gaseous CF3C(OH)CHCO
functional: ωB97M-V//ωB97X-D3(BJ)
remark: not checked against measurements
adiabatic ionisation energy: 6.81 eV

gaseous VOCl, name: chlorooxovanadium
functional: r2SCAN-D4//ωB97X-D3(BJ)
remark: not checked against measurements; an electronic state is unsure
adiabatic ionisation energy: 8.43 eV

gaseous AlHCl, name: chlorohydridoaluminium
functional: CCSD(T)//ωB97X-D3(BJ)
adiabatic ionisation energy: 7.42 eV

gaseous MoFCl4, name: tetrachlorofluoromolybdenum
functional: ωB97M-V//ωB97X-D3(BJ)
remark: not checked against measurements
adiabatic ionisation energy: 9.55 eV
electron affinity at the fixed neutral geometry: 3.85 eV
adiabatic electron affinity EA_ad: 4.24 eV
vertical electron detachment energy of the anion: 4.48 eV

gaseous Ga(CF3)3, name: tris(trifluoromethyl)gallium
functional: ωB97M-V//ωB97X-D3(BJ)
remark: not checked against measurements
adiabatic ionisation energy: 10.41 eV
electron affinity at the fixed neutral geometry: 1.39 eV
adiabatic electron affinity EA_ad: 2.29 eV
vertical electron detachment energy of the anion: 3.41 eV

gaseous Rh(NH2)2, name: diamidorhodium
functional: B2GP-PLYP-D3(BJ)//ωB97X-D3(BJ)
remark: not checked against measurements; a ground state's spin is unsure
adiabatic ionisation energy: 7.95 eV
adiabatic electron affinity EA_ad: 1.23 eV

gaseous Cu(allyl)2, name: bis(allyl)copper
functional: ωB97M-V//ωB97X-D3(BJ)
remark: not checked against measurements
adiabatic ionisation energy: 5.83 eV
electron affinity at the fixed neutral geometry: 0.69 eV
adiabatic electron affinity EA_ad (anion undergoes rearrangement): 1.98 eV
VDE of the rearranged anion: 2.94 eV

gaseous TiClBr3, name: tribromochlorotitanium
functional: CCSD(T)//ωB97X-D3(BJ)
remark: not checked against measurements
adiabatic ionisation energy: 10.45 eV

gaseous RhCl2, name: rhodium dichloride
functional: PBE0-D3(BJ)//ωB97X-D3(BJ)
remark: not checked against measurements; a ground state's spin is unsure
adiabatic ionisation energy: 10.00 eV

gaseous O3, name: ozone
functional: PBE0-D3(BJ)//ωB97X-D3(BJ)
remark: not checked against measurements; DFT may falsely share the charge between the ion's pieces
adiabatic ionization energy (the cation is much stretched): 12.08 eV

gaseous SnCl3(OiPr), name: trichloro(isopropoxo)tin
functional: ωB97M-V//ωB97X-D3(BJ)
remark: not checked against measurements; the ion is at best metastable
adiabatic ionisation energy: 9.63 eV

gaseous Si2Cl6, name: hexachlorodisilane (HCDS)
functional: r2SCAN-D4//ωB97X-D3(BJ)
adiabatic ionisation energy: 9.50 eV

gaseous CoI(CO)2, name: dicarbonyliodocobalt
functional: ωB97M-V//ωB97X-D3(BJ)
remark: not checked against measurements; a ground state's spin is unsure
adiabatic ionisation energy: 8.41 eV

gaseous Ni(NH2)2, name: diamidonickel
functional: PBE0-D3(BJ)//ωB97X-D3(BJ)
remark: not checked against measurements; a ground state's spin is unsure
adiabatic ionisation energy: 8.20 eV

gaseous MoO2Cl(NHMe2), name: chloro(dimethylamine)dioxomolybdenum
functional: ωB97M-V//ωB97X-D3(BJ)
remark: not checked against measurements
adiabatic ionisation energy: 7.31 eV

gaseous BCl(dmp), name: chloro(3-dimethylaminopropyl)boron
functional: ωB97M-V//ωB97X-D3(BJ)
remark: not checked against measurements
adiabatic ionisation energy: 4.46 eV

gaseous SiCl3CH2
functional: ωB97M-V//ωB97X-D3(BJ)
remark: not checked against measurements
adiabatic ionization energy (rearranged cation): 8.54 eV

gaseous AlMeEt, name: ethyl(methyl)aluminium
functional: ωB97M-V//ωB97X-D3(BJ)
adiabatic ionisation energy: 5.95 eV

gaseous Cu(acac)(N2), name: (acetylacetonato)(dinitrogen)copper
functional: PBE0-D3(BJ)//ωB97X-D3(BJ)
remark: not checked against measurements
adiabatic ionisation energy: 7.81 eV

gaseous LaCl(OMe), name: chloro(methoxo)lanthanum
functional: ωB97M-V//ωB97X-D3(BJ)
remark: not checked against measurements
adiabatic ionisation energy: 5.23 eV

gaseous V(SiH3)Cl3, name: trichloro(silyl)vanadium
functional: CCSD(T)//ωB97X-D3(BJ)
remark: not checked against measurements
adiabatic ionization energy (rearranged cation): 7.67 eV
electron affinity at the fixed neutral geometry: 2.83 eV
adiabatic electron affinity EA_ad: 3.41 eV

gaseous (CH3)2CHNCNCH(CH3)2
functional: ωB97M-V//ωB97X-D3(BJ)
remark: not checked against measurements
adiabatic ionisation energy: 8.32 eV

gaseous Hf(MeCp), name: (methylcyclopentadienyl)hafnium
functional: B2GP-PLYP-D3(BJ)//ωB97X-D3(BJ)
remark: not checked against measurements; spin-contaminated; a ground state's spin is unsure
adiabatic ionisation energy: 5.83 eV

gaseous GaH2(NHMe), name: dihydrido(methylamido)gallium
functional: PBE0-D3(BJ)//ωB97X-D3(BJ)
remark: not checked against measurements
adiabatic ionisation energy: 8.28 eV